First-principles data

Within r2SCAN meta-GGA, CrCuAl2 (space group No. 123) is found to have a lattice constant a of 4.090 Å and a lattice constant c of 3.206 Å.

Within r2SCAN meta-GGA, the (11-20) surface of LaPtAs (space group P-6m2) (8.7 Å film) is found to have a surface energy of 1.22 J/m2.

A (10-10)-cut slab of LaPtPdIn (around 8 angstroms thick, outermost lanthanum swapped out for lutetium) was studied in DFT (PBEsol), where its mean distance to the nearest neighbour equals 2.695 Å, its height between the outermost atoms equals 6.198 Å and its distance from a replaced site to the nearest atom of the rest of the film equals 2.690 Å.

Within SOGGA, a (100)-oriented TiTa8 surface (space group No. 139) (9.8 Å slab) is found to have a work function of 3.80 eV.

A substitutional Cd impurity at the Hg site (CdHg) (5-fold site) in mercuric tellurite (space group No. 2) (1-in-8 replacement) was studied in HSE06 hybrid DFT, where its substitution energy equals -1.91 eV.

Within DFT (PBEsol), Ga6AlN7 (space group No. 160) is found to have an elastic constant C13 of 86.93 GPa, an elastic constant C33 of 396.9 GPa, an elastic constant C44 of 92.65 GPa, a Poisson's ratio (Hill average) of 0.263 and a Vickers hardness (empirical estimate) of 16.20 GPa.

Within r2SCAN+D3(BJ)-ATM, a substitutional Al impurity at the Mg site (Al(Mg)) in MgVO3 (space group No. 63) (1-in-6 replacement) is found to have a net spin moment of the cell of 7 μB and a largest spin moment on one atom of 1.416 μB.

Within r2SCAN meta-GGA, Ga8P5As3 (space group P1) is found to have a lattice constant a of 3.913 Å, a lattice constant b of 8.735 Å and a lattice constant c of 10.35 Å.

A two-dimensional structure of FeC6Sn2N6 (space group No. 147) (N = 2 layers) was studied in TM (remark: doubtful: the result may have an error that comes from the set-up or the analysis), where its electron affinity equals 2.25 eV.

The (100) surface of tetragonal YOCl (space group P4/nmm) (3.9 Å film) was studied in DFT (PBEsol), where its surface energy equals 0.43 J/m2.

Ti2Zn5Sn (space group No. 55) was studied in r2SCAN meta-GGA, where its lattice constant a equals 5.636 Å, its lattice constant b equals 11.23 Å and its lattice constant c equals 3.934 Å.

Within DFT-LDA, a (010)-oriented TiBi2 surface (space group No. 70) (10.1 Å slab) is found to have a work function of 4.45 eV.

Within r2SCAN meta-GGA, a substitutional Zn impurity at the Ag site (ZnAg) (site 1 of 2) in Ag2CuAsS4 (space group No. 82) (1-in-10 replacement) is found to have a calculated widest gap near the Fermi level of 0.353 eV and a calculated gap between filled and empty levels of 0.000 eV.

Within DFT (PBEsol), HgMgZn2Te4 (space group No. 6) is found to have a longitudinal speed of sound in a polycrystal of 3.389 km/s, a transverse speed of sound in a polycrystal of 1.718 km/s and an elastic Debye temperature of 183.1 K.

a (11-20)-oriented Mg2NiSi surface (space group No. 194) (10.2 Å slab) was studied in HISS (remark: doubtful: it includes the strain energy of another functional's geometry), where its surface energy equals 1.20 J/m2.

A neutral O interstitial in Pb6S2SeTe3 (space group C2) (36-atom cell) was studied in r2SCAN meta-GGA, where its largest shift of a host atom equals 0.529 Å.

The neutral N interstitial (N(i)) in MgRuAs (space group No. 62) (24-atom host supercell) was studied in r2SCAN meta-GGA, where its largest shift of a host atom equals 0.323 Å.

Within DFT-LDA, a (010)-oriented Ti2Se3 surface (space group No. 11) (3.5 Å slab) (remark: doubtful: it includes the strain energy of another functional's geometry) is found to have a surface energy of 0.77 J/m2.

Mg2MnNi3 (space group No. 194) was studied in DFT (PBEsol), where its lowest optical phonon at the zone centre (negative if imaginary) equals 108.0 cm⁻¹.

Cd2Zn4STe4Se (space group No. 8) was studied in DFT (PBEsol), where its formation energy equals -0.45 eV/atom.

A substitutional Li impurity at the Mg site (LiMg) in MgNi2In (space group No. 123) (1-in-8 replacement) was studied in BEEF-vdW, where its substitution energy equals 0.37 eV.

Within r2SCAN meta-GGA, PbSbO2I (space group P21/m) is found to have a bulk modulus of 26 GPa.

Neutral Ge on the Ir site (GeIr) in Rh3IrGe4 (space group No. 6) (32-atom host supercell) was studied in DFT (PBEsol), where its density of states within about 0.4 eV of the Fermi level equals 0.350 states/eV per atom.

A substitutional Sb impurity at the Pt site (SbPt) in TiSnPt2Se8 (space group No. 2) (1-in-4 replacement) was studied in r2SCAN+rVV10, where its density of states within about 0.4 eV of the Fermi level equals 0.249 states/eV per atom.